First-principles data

compound  space group  system  theory  remark  result
clean W(110) surface  -  C atom (in C4H10O2P; bonded to 2 H and 2 C; one of 2 alike) of reacted BuPO3H2 (split into C4H10O2P (on W) and OH (on W)), surface coverage 0.67 nm⁻²  r2SCAN on r2SCAN+rVV10 geometries  other products may be lower  ground-state QTAIM charge of C 0.04 e; C Bader charge (core-hole state, incl. hole charge) -1.09 e; adsorbate Bader electron gain in the core-hole state (overstates charge transfer) 0.42; CLS_max − CLS_min for C 1s over like atoms (initial state) 0.21 eV
surface-hydroxylated m-ZrO2(-111) (4.5 OH_br/nm²)  -  C atom (bonded to 3 H and C; one of 2 alike) of intact adsorbed Ru(EtCp)2, surface coverage 0.75 nm⁻²  r2SCAN on r2SCAN+rVV10 geometries  -  ground-state QTAIM charge of C 0.04 e; C Bader charge (core-hole state, incl. hole charge) -1.09 e; adsorbate Bader electron gain in the core-hole state (overstates charge transfer) 0.06
clean m-HfO2(001)  -  C atom (in C4F4; bonded to F and 2 C) of reacted hexafluorobutadiene (split into C4F4 (on Hf and O) and 2 × F (on Hf)), surface coverage 0.95 nm⁻²  r2SCAN on r2SCAN+rVV10 geometries  the surface is metastable, as it has a lower form; other products may be lower; less sure, as electrons probably drifted into a level that the hole pulls down  C Bader charge (core-hole state, incl. hole charge) -0.48 e; adsorbate Bader electron gain in the core-hole state (overstates charge transfer) 0.38
hydroxylated bixbyite In2O3(111) surface with 3.4 bridging OH groups per nm²  -  C atom (in C2F3O2; bonded to 3 F and C) of the adsorbed product of the step OH* + CF3COOH → O2CCF3* + H2O, surface coverage 0.56 nm⁻²  r2SCAN on r2SCAN+rVV10 geometries  the product may have lower forms  ground-state QTAIM charge of C 1.83 e; C Bader charge (core-hole state, incl. hole charge) 0.93 e; adsorbate Bader electron gain in the core-hole state (overstates charge transfer) 0.16
NiSi(010) (clean surface, Pnma indexing, b = shortest axis)  -  C atom (bonded to H, C and N, and to Ni of the surface) of intact adsorbed pyrrole, surface coverage 0.89 nm⁻²  r2SCAN on r2SCAN+rVV10 geometries  the thin slab distorts; the surface is metastable, as it has a lower form  ground-state QTAIM charge of C 0.06 e; C Bader charge (core-hole state, incl. hole charge) -0.90 e; adsorbate Bader electron gain in the core-hole state (overstates charge transfer) 0.78
OH-terminated α-cristobalite SiO2(101) bearing 4.9 single Si–OH groups per square nanometer  -  C atom (in C7H9MgO3; bonded to H, 2 C and Mg) of the adsorbed product of the step O-Mg(EtCp)* + O3 → O-Mg(EtCpO3)* (earlier: Mg(EtCp)2 binds at O-H and loses EtCp as EtCpH), surface coverage 0.61 nm⁻²  r2SCAN on r2SCAN+rVV10 geometries  the product may have lower forms  ground-state QTAIM charge of C -0.37 e; C Bader charge (core-hole state, incl. hole charge) -1.24 e; adsorbate Bader electron gain in the core-hole state (overstates charge transfer) 0.10
4H-SiC  -  C-on-Si antisite defect neighboring Si-site Sc, 4H polytype, -1 charge state, Si site with 4 C neighbors at 1.88–1.89 Å  r2SCAN  -  Bader effective charge of an individual C atom at a distance of 1.1 Å from the defect center -1.88 e; Bader effective charge of an individual C atom at a distance of 1.5 Å from the defect center 0.09 e; q_Bader(C) averaged over 2 atoms 2.3 Å from the defect center -2.02 e; q_Bader(Si) averaged over 2 atoms 2.6 Å from the defect center 2.71 e; Bader effective charge of an individual C atom at a distance of 2.6 Å from the defect center -2.64 e; Bader effective charge of an individual C atom at a distance of 2.7 Å from the defect center -2.64 e
hydroxylated α-Al2O3(0001), with 15.3 bridging OH per nm²  -  C atom (in a molecule with no bond to the surface; bonded to 3 H and N; one of 2 alike) of intact adsorbed SiMe3(NMe2), coverage 0.73 per nm²  r2SCAN on r2SCAN+rVV10 geometries  -  ground-state QTAIM charge of C 0.35 e; C Bader charge (core-hole state, incl. hole charge) -0.78 e; adsorbate Bader electron gain in the core-hole state (overstates charge transfer) 0.07
adsorbate-free cubic-phase TaN(100) with structural distortion  -  C atom (bonded to 2 H, N and C; one of 4 alike) of intact adsorbed SiH2(NEt2)2, surface coverage 0.65 nm⁻²  r2SCAN on r2SCAN+rVV10 geometries  the thin slab distorts; the surface is metastable, as it has a lower form; the hole is probably overscreened in this small cell  C Bader charge (core-hole state, incl. hole charge) -0.76 e; adsorbate Bader electron gain in the core-hole state (overstates charge transfer) 0.44
OH-terminated amorphous InGaZnO4 (6.9 OH nm⁻²)  -  C atom (in C3H7AlO; bonded to H, O and 2 C) of the adsorbed product of the step O-H* + O-AlMe(OiPr)* → (O)2Al(OiPr)* + CH4 (earlier: AlMe2(OiPr) monomer binds at O-H and loses Me as CH4), surface coverage 0.86 nm⁻²  r2SCAN on r2SCAN+rVV10 geometries  one small patch, and a learned potential made the glass; the surface is metastable, as it has a lower form; the product may have lower forms  ground-state QTAIM charge of C 0.47 e; C Bader charge (core-hole state, incl. hole charge) -0.59 e; adsorbate Bader electron gain in the core-hole state (overstates charge transfer) 0.16
bare zinc-blende ZnS(110)  -  C atom (bonded to 2 H, O and C) of intact adsorbed EtOH, surface coverage 0.82 nm⁻²  r2SCAN on r2SCAN+rVV10 geometries  -  ground-state QTAIM charge of C 0.40 e; C Bader charge (core-hole state, incl. hole charge) -0.60 e; adsorbate Bader electron gain in the core-hole state (overstates charge transfer) 0.13
clean Al(111) surface  -  C atom (in C5H5; bonded to H and 2 C; one of 4 alike) of the adsorbed product of the step RuCp2 → Ru(C5H5)* + C5H5*, surface coverage 0.91 nm⁻²  r2SCAN on r2SCAN+rVV10 geometries  the product may have lower forms  ground-state QTAIM charge of C -0.21 e; C Bader charge (core-hole state, incl. hole charge) -1.31 e; adsorbate Bader electron gain in the core-hole state (overstates charge transfer) 0.57; CLS_max − CLS_min for C 1s over like atoms (initial state) 0.25 eV
clean Ta(110) surface  -  C atom (in C14H17Ru; bonded to 2 C, and to 3 Ta of the surface) of reacted Ru(EtCp)2 (split into C14H17Ru (on Ta) and H (on Ta)), surface coverage 0.81 nm⁻²  r2SCAN on r2SCAN+rVV10 geometries  other products may be lower  ground-state QTAIM charge of C -0.73 e; C Bader charge (core-hole state, incl. hole charge) -1.33 e; adsorbate Bader electron gain in the core-hole state (overstates charge transfer) 0.90
clean Cu(111) surface  -  C atom (in C4H10AlO; bonded to 3 H and Al) of the adsorbed product of the step AlMe2(OiPr) → AlMe(OiPr)* + Me*, surface coverage 1.14 nm⁻²  r2SCAN on r2SCAN+rVV10 geometries  the product may have lower forms  ground-state QTAIM charge of C -0.75 e
clean C54-TiSi2(001)  -  C atom (in C2H6N; bonded to 3 H and N; one of 2 alike) of reacted ZrCp(NMe2)3 (split into C9H17N2Zr (on Si and Ti) and C2H6N (on Ti)), surface coverage 0.64 nm⁻²  r2SCAN on r2SCAN+rVV10 geometries  the thin slab distorts; the surface is metastable, as it has a lower form; other products may be lower  ground-state QTAIM charge of C 0.32 e; C Bader charge (core-hole state, incl. hole charge) -0.79 e; adsorbate Bader electron gain in the core-hole state (overstates charge transfer) 0.54; CLS_max − CLS_min for C 1s over like atoms (initial state) 0.20 eV
clean (10-10) surface of GaN  -  C atom (in C4H10AlO; bonded to H, O and 2 C) of reacted AlMe2(OiPr) (split into C4H10AlO (on Ga and N) and CH3 (on Ga)), surface coverage 1.01 nm⁻²  r2SCAN on r2SCAN+rVV10 geometries  other products may be lower  ground-state QTAIM charge of C 0.49 e; C Bader charge (core-hole state, incl. hole charge) -0.59 e; adsorbate Bader electron gain in the core-hole state (overstates charge transfer) 0.17
(0001) surface of ruthenium with every fcc hollow occupied by one hydrogen atom  -  C atom (in a molecule with no bond to the surface; bonded to 3 H and Si; one of 2 alike) of intact adsorbed SiMe2(NMe2)2, surface coverage 0.99 nm⁻²  r2SCAN on r2SCAN+rVV10 geometries  at best metastable, as a reacted form is lower; the hole is probably overscreened in this small cell; a charge-transfer final state, so the main line may lie higher  C Bader charge (core-hole state, incl. hole charge) -1.38 e; adsorbate Bader electron gain in the core-hole state (overstates charge transfer) 0.47
Si(100)-(2×1) with two F atoms per dimer, one at each end  -  C atom (in CF2; bonded to 2 F, and to 2 Si of the surface) of reacted CF2 (inserted into a surface Si-Si bond), surface coverage 0.85 nm⁻²  r2SCAN on r2SCAN+rVV10 geometries  other products may be lower  ground-state QTAIM charge of C -0.05 e; C Bader charge (core-hole state, incl. hole charge) -0.28 e; adsorbate Bader electron gain in the core-hole state (overstates charge transfer) 0.50
clean Ir(111) surface  -  C atom (bonded to 3 H and C; one of 4 alike) of intact adsorbed Hf(NEtMe)4, surface coverage 0.63 nm⁻²  r2SCAN on r2SCAN+rVV10 geometries  the hole is probably overscreened in this small cell; a charge-transfer final state, so the main line may lie higher  C Bader charge (core-hole state, incl. hole charge) -1.11 e; adsorbate Bader electron gain in the core-hole state (overstates charge transfer) 0.52
hydroxylated hexagonal La2O3(0001) (10.0 OH/nm²)  -  C atom (in C6H16N2Zr; bonded to 3 H and C; one of 2 alike) of the adsorbed product of the step O-H* + O-Zr(NEtMe)3* → (O)2Zr(NEtMe)2* + HNEtMe (earlier: Zr(NEtMe)4 binds at O-H and loses NEtMe as HNEtMe), surface coverage 0.83 nm⁻²  r2SCAN on r2SCAN+rVV10 geometries  one of several forms of this termination; the surface is metastable, as it has a lower form; the product may have lower forms  ground-state QTAIM charge of C 0.03 e; CLS_max − CLS_min for C 1s over like atoms (initial state) 0.30 eV
sinoite (Si2N2O)  -  Si-site Al neighboring N-site C, charge 0, atom: C with 2 Si at 1.82 Å and 1 Al at 1.96 Å, part of the defect  r2SCAN  -  C Bader charge q (ground state) -1.76 e
clean Rh(111) surface  -  C atom (bonded to H, 2 C and Pt) of intact adsorbed Pt(MeCp)Me3, surface coverage 1.01 nm⁻²  r2SCAN on r2SCAN+rVV10 geometries  partly dissociated, with a bond stretched by over 18%  ground-state QTAIM charge of C -0.09 e; C Bader charge (core-hole state, incl. hole charge) -0.99 e; adsorbate Bader electron gain in the core-hole state (overstates charge transfer) 0.85
hydroxylated anatase TiO2(001), with 4.7 terminal OH per nm²  -  C atom (bonded to 3 H and S) of intact adsorbed MeSH, coverage 0.78 per nm²  r2SCAN on r2SCAN+rVV10 geometries  the real surface's full reconstruction is left out  ground-state QTAIM charge of C -0.08 e; C Bader charge (core-hole state, incl. hole charge) -1.13 e; adsorbate Bader electron gain in the core-hole state (overstates charge transfer) 0.16
bare Co(0001)  -  C atom (bonded to H, 2 C and Ru; one of 4 alike) of intact adsorbed tricarbonyl(1,3-cyclohexadiene)ruthenium, coverage 1.19 per nm²  r2SCAN on r2SCAN+rVV10 geometries  -  ground-state QTAIM charge of C -0.11 e; C Bader charge (core-hole state, incl. hole charge) -1.16 e; adsorbate Bader electron gain in the core-hole state (overstates charge transfer) 0.84; CLS_max − CLS_min for C 1s over like atoms (initial state) 0.29 eV
pristine β-Ga2O3(010)  -  C atom (bonded to 3 H and C) of intact adsorbed EtSH, surface coverage 0.73 nm⁻²  r2SCAN on r2SCAN+rVV10 geometries  the surface is metastable, as it has a lower form; at best metastable, as a reacted form is lower  ground-state QTAIM charge of C -0.01 e; C Bader charge (core-hole state, incl. hole charge) -1.13 e; adsorbate Bader electron gain in the core-hole state (overstates charge transfer) 0.16
clean Ni(111) surface  -  C atom (in C2H5S; bonded to 2 H, C and S) of reacted EtSH (split into C2H5S (on Ni) and H (on Ni)), surface coverage 1.20 nm⁻²  r2SCAN on r2SCAN+rVV10 geometries  other products may be lower  ground-state QTAIM charge of C -0.07 e; C Bader charge (core-hole state, incl. hole charge) -1.05 e; adsorbate Bader electron gain in the core-hole state (overstates charge transfer) 0.69
amorphous Ta2O5 with 4.7 OH per nm²  -  C atom (in C6H17HfN2O; bonded to 3 H and C; one of 2 alike) of the adsorbed product of the step O-Hf(NEtMe)3* + H2O → O-Hf(NEtMe)2(OH)* + HNEtMe (earlier: Hf(NEtMe)4 binds at O-H and loses NEtMe as HNEtMe), coverage 0.79 per nm²  r2SCAN on r2SCAN+rVV10 geometries  one small patch, and a learned potential made the glass; the surface is metastable, as it has a lower form; the product may have lower forms  ground-state QTAIM charge of C 0.01 e; C Bader charge (core-hole state, incl. hole charge) -1.10 e; adsorbate Bader electron gain in the core-hole state (overstates charge transfer) 0.06; CLS_max − CLS_min for C 1s over like atoms (initial state) 0.20 eV
bare GaAs(110)  -  C atom (bonded to 3 H and N; C-N 1.45 Å; one of 6 alike) of intact adsorbed Sn(NMe2)4, coverage 0.74 per nm²  r2SCAN on r2SCAN+rVV10 geometries  partly dissociated, with a bond stretched by over 18%  ground-state QTAIM charge of C 0.38 e; C Bader charge (core-hole state, incl. hole charge) -0.76 e; adsorbate Bader electron gain in the core-hole state (overstates charge transfer) 0.29; CLS_max − CLS_min for C 1s over like atoms (initial state) 0.49 eV
Si0.5Ge0.5(100), with OH on each dimer's Si and H on its Ge, on alternate sides of the row  -  C atom (in C2H5Zn; bonded to 2 H, C and Zn) of reacted ZnEt2 (split into C2H5Zn (on Ge and O) and C2H5 (on Si)), coverage 0.82 per nm²  r2SCAN on r2SCAN+rVV10 geometries  one random arrangement of the alloy; other products may be lower  ground-state QTAIM charge of C -0.31 e; C Bader charge (core-hole state, incl. hole charge) -1.14 e; adsorbate Bader electron gain in the core-hole state (overstates charge transfer) 0.36
ZnO(0001) (wurtzite, hydroxylated, 5.6 bridging OH/nm²)  -  C atom (in C5H13InNO; bonded to 2 H, N and C) of the adsorbed product of the step O-InMe(dmp)* + H2O → O-In(OH)(dmp)* + CH4 (earlier: InMe2(dmp) binds at O-H and loses Me as CH4; dmp = 3-dimethylaminopropyl), surface coverage 0.92 nm⁻²  r2SCAN on r2SCAN+rVV10 geometries  the slab has an unscreened polarization field; the product may have lower forms  ground-state QTAIM charge of C 0.39 e; C Bader charge (core-hole state, incl. hole charge) -0.73 e; adsorbate Bader electron gain in the core-hole state (overstates charge transfer) 0.14
zinc-blende InP  F-43m  P-site C neighboring In-site Sn, charge 0, atom: C with 1 Sn at 2.18 Å and 3 In at 2.27 Å, part of the defect  r2SCAN  -  C Bader charge q (ground state) -1.21 e